Computed values

Q: What does r2SCAN meta-GGA give for SrCd2As2 in P-3m1?
A: The calculated band gap is 0.8 eV.